Task: estimate the HISS result for a Si dangling bond (backed by three O) with added Br near the interface of SiO2 on Si(001) (3.1 Å into the amorphous SiO2 from interface 1) (remark: one site in one model; the site was built around H, so may be tight; a lower structure may be missing; not checked against measurements).
Answer: E(products) − E(reactants) for passivation by atom exchange with molecular Br2, with εF at silicon midgap -3.23 eV and energy of the passivation reaction consuming HBr and liberating 1/2 H2, for a Fermi level in the middle of the Si gap (negative values exothermic) -2.67 eV

Task: estimate the DFT-PBEsol result for the fcc Cu(001) / 4 atomic planes of rock-salt TiN(001) / fcc Cu(001) junction (listed from the bottom up, matched at 13:10:13 surface cells, strained by up to 2.4%, each crystal's close-packed rows turned from the last one's by 15° then 15°) (remark: the same calculation in r2SCAN missed its lab check; an idealized interface).
Answer: Wa of the upper Cu/TiN interface 1.42 J m-2

Q: What does r2SCAN+rVV10 give for the clean Pt(111) surface after uptake of 11.2 Br atoms/nm² (0.80 nm² cell) (remark: a rebuilt layer, which a real surface needn't reach; r2SCAN+rVV10's magnetism here may be an artefact)?
A: The broken backbonds per supercell is 9.

Q: What does B2GP-PLYP-D3(BJ)//ωB97X-D3(BJ) give for the gas-phase dissociative electron attachment e⁻ + SbPhCl2 → SbCl2⁻ + Ph (remark: not checked against measurements; a ground state's spin is unsure)?
A: The thermochemical reaction threshold ΔE(0 K) is 1.18 eV.

Task: estimate the DFT-HSE06 result for a vacancy of C next to interstitial H in 4H-SiC in P63mc (4H polytype, charge 0, spin 1/2, on the quasi-cubic site of C, about Cs symmetry, nucleus: Si with 4 C at 1.88 to 1.90 Å, 3.14 Å from the atom with the most spin) (remark: the isotropic part lacks core polarization).
Answer: A_iso(²⁹Si) -14.5 MHz and ²⁹Si anisotropic hyperfine parameter b (with A∥ = a + 2b) -1.07 MHz

Task: estimate the DFT-HSE06 result for CuBe in Pm-3m (remark: not checked against measurements).
Answer: combined area of the spin-up and spin-down Fermi surfaces 48.2 Å⁻², ⟨vF⟩ 14.3 ×10⁵ m/s and N(EF) 0.200 states/(eV atom)

Q: What does ωB97X-D3(BJ) give for gaseous RuF2Cl (name: chlorodifluororuthenium)?
A: The net atomic charge of ruthenium in the Hirshfeld scheme is 0.76 e, the Hirshfeld atomic charge of each F is -0.28 e, the net atomic charge of chlorine in the Hirshfeld scheme is -0.20 e, the Hirshfeld spin population on the Ru atom is 2.53, the Hirshfeld spin on each F is 0.19 and the Hirshfeld spin population on the Cl atom is 0.09.

Task: estimate the B2GP-PLYP-D3(BJ)//ωB97X-D3(BJ) result for dissociative electron attachment to gas-phase NH2I giving NHI⁻ (a weakly bound complex of fragments) + H (remark: not checked against measurements; a ground state's spin is unsure).
Answer: thermochemical reaction threshold ΔE(0 K) 2.33 eV

Q: What does rev-vdW-DF2 give for CCHCHCHC adsorbed on O-precovered Ru(0001) with 9.8 O atoms per nm² (1.02 nm² cell) (remark: this method missed its lab check on clean surfaces)?
A: The formation energy relative to CH4(g) and H2(g) is 5.48 eV and the change in E_ads with respect to the pristine surface (positive = less strongly bound) is 1.68 eV.

Task: estimate the DFT-r2SCAN result for an O atom (bonded to 2 In and 1 Ga; 2.63 Å from the defect) at interstitial H (charge -1; as H on metal; nearest metals Ga at 1.8 Å, In at 1.8 Å, In at 2.9 Å, Ga at 3.0 Å and Ga at 3.3 Å) in amorphous indium-gallium oxide (2:1 In:Ga) (remark: not checked against measurements; a learned potential made the glass; usually not the lowest form at this charge; without the cell's charged background, about 0.2 eV higher per unit of positive charge; with the core hole its sign may differ).
Answer: initial-state O 1s binding energy relative to the average for oxygen in the defect-free film -0.25 eV and change in the atom's initial-state O 1s binding energy on introducing the defect -0.26 eV

Task: estimate the ωB97M-V//r2SCAN+rVV10 result for ZrF4 bound to hydroxylated α-Al2O3(0001), areal density of bridging OH 15.3/nm² (coverage 0.73 per nm², intact) (remark: not checked against measurements).
Answer: Ead (negative values indicate attraction to the surface) -2.36 eV

Q: What does DFT-r2SCAN give for R3m-phase InGaZnO4 doped on the In site at Nb/(Nb + In) = 25 at.% (3.1×10²¹ Nb atoms/cm³) (crystal with Ga and Zn in separate layers, periodic array of neutral dopants, at the undoped r2SCAN lattice, site symmetry 3m, no spin-orbit coupling) (remark: not checked against measurements; another form is close in energy, and other methods may prefer it; the band is ill-defined, so it's taken as rigid; dopant states pin the Fermi level, so the carrier count is an estimate)?
A: The Fermi level position above the CBM is 1.300 eV.

Task: estimate the scalar-relativistic r2SCAN result for an isolated pair of neutral F and Y atoms (lowest electronic state found, relative to the separate atoms) (remark: not checked against measurements).
Answer: E_int at R = 1.6 Å -4.666 eV

Q: What does DFT-PBEsol give for wurtzite Al0.75Sc0.25N with Mg on 2.08% of the cation sites and O on 2.08% of the anion sites (stress-free, one quasi-random Al35Sc12MgN47O cell, single domain) (remark: not checked against measurements)?
A: The piezoelectric modulus e33 is 2.42 C/m2, the piezoelectric modulus e31 is -0.76 C/m2, the piezoelectric modulus e15 is -0.29 C/m2 and the substrate-clamped piezoelectric coefficient (e31,f) is -2.18 C/m2.

Task: estimate the ωB97M(2)//PBE0-D3(BJ) result for the gas-phase reaction MnCp(C2Me2)(CO)2 → MnCp(CO)2 + butyne (C2Me2: 2-butyne, butyne: 2-butyne) (remark: this method missed its lab check; far from the other functionals; a ground state's spin is unsure).
Answer: bond dissociation enthalpy (BDE) at 298 K 226.2 kJ mol⁻¹

Task: estimate the optB88-vdW//rev-vdW-DF2 result for the O-covered (10.7 atoms/nm²), Al/Ni-terminated NiAl(110) surface with one C adatom added (0.94 nm² cell) (remark: the same calculation in rev-vdW-DF2 missed its lab check on clean surfaces; the surface itself rearranges).
Answer: formation energy relative to CH4(g) and H2(g) 2.08 eV and change in E_ads with respect to the pristine surface (positive = less strongly bound) 0.08 eV

Q: What does r2SCAN-D4//ωB97X-D3(BJ) give for the gas-phase dissociative ionization e⁻ + AsH2(OtBu) → AsH2 + OtBu⁺ (rearranged) + 2 e⁻ (remark: not checked against measurements)?
A: The thermochemical reaction threshold ΔE(0 K) is 8.51 eV.

Q: What does DFT (LDA) give for wurtzite AlN doped with 16.7% La on the cation sites ((0001) film at 0% biaxial strain, one quasi-random Al40La8N48 cell, single domain) (remark: not checked against measurements)?
A: The piezoelectric modulus e33 is 1.38 C/m2, the piezoelectric modulus e31 is -0.66 C/m2, the piezoelectric modulus e15 is -0.63 C/m2 and the substrate-clamped piezoelectric coefficient (e31,f) is -1.17 C/m2.

Task: estimate the PBEsol on HSE06 geometries result for the vacancy-Ti pair (Va_{Ga}–Ti_{Ga}) in monoclinic gallium sesquioxide (charge 0, spin 1, on the Ga site with 4 O at a mean 1.84 Å and the Ga site with 4 O at a mean 1.84 Å, about C2h symmetry, nucleus: Ga with 6 O at 1.92 to 2.08 Å, 1.98 Å from the atom with the most spin, mean of 4 alike) (remark: the isotropic part lacks core polarization).
Answer: isotropic hyperfine parameter a(⁶⁹Ga) -47.6 MHz and ⁶⁹Ga anisotropic hyperfine parameter b (A∥ = a + 2b) -0.15 MHz

Task: estimate the harmonic transition-state theory on RPBE//rev-vdW-DF2 result for the reaction NH2NH* → NHNH* + H* on Ir(111) precovered with 13.6 F per nm² (1.03 nm² cell) (remark: the barrier may be too high, as the path starts above the reactants' lowest state).
Answer: log10 of the forward rate coefficient in s⁻¹ at 200 °C 0.8, log10 of the forward rate coefficient in s⁻¹ at 300 °C 3.0, log10 of the forward rate coefficient in s⁻¹ at 400 °C 4.6 and lg(k_rev/s⁻¹) at 300 °C, site-normalised, unit coverages 6.9

Q: What does HISS give for an N vacancy near the interface of pseudomorphic Al0.5Ga0.5N on GaN(0001) (6.2 Å into the GaN from interface 2, the N face, (000-1), of GaN against Al0.5Ga0.5N, at a site bonded to 4 Ga) (remark: one site in one model; the same calculation in HSE06 missed its lab check)?
A: The effective electron correlation energy, U_eff, of the defect in charge state +2 is -0.06 eV, the effective electron correlation energy, U_eff, of the defect in charge state +1 is 2.78 eV and the effective electron correlation energy, U_eff, of the defect in charge state 0 is 0.05 eV.

Q: What does optB88-vdW//rev-vdW-DF2 give for Cl loss from cyclic CH(SiCl)CHCHCHCH* to cyclic CH(Si)CHCHCHCH* and adsorbed Cl on Si-terminated NbSi2(10-12) (remark: not checked against measurements)?
A: The ΔE_rxn (species adsorbed separately) is -0.60 eV.

Task: estimate the LAK on r2SCAN geometries result for hexagonal ZnO (P63mc) with Al substituting for 6.25% of the Zn atoms (2.6×10²¹ cm⁻³) (periodic array of neutral dopants, at the undoped r2SCAN lattice, no spin-orbit coupling) (remark: not checked against measurements).
Answer: doping shift ΔEv of the lowest-energy component of the split VB edge -0.608 eV, spectral weight w of the lowest-lying state split from the VB edge 9 %, doping-induced shift of the second-lowest VBM-derived level -0.040 eV and spectral weight of the second-lowest VBM-derived level 75 %

Q: What does r2SCAN+rVV10 give for the reaction Ru(tmm)(CO)3 → Ru(CO)3* + tmm* (Ru(tmm)(CO)3 = tricarbonyl(trimethylenemethane)ruthenium) at a full inhibitor layer of aniline (bound by aniline → C6H6N* + H*; 4.5 per nm²) on bare C54-TiSi2(001) (1.57 nm² cell) (remark: not checked against measurements; from a constrained structure, not a true saddle; the inhibitors move aside, over an unknown barrier; the slab has a lower form)?
A: The ETS − E(separated reactants) is 3.45 eV, the activation barrier from the adsorbed state is 3.87 eV and the ETS(inhibited) − ETS(uninhibited), each at its best site is 6.16 eV.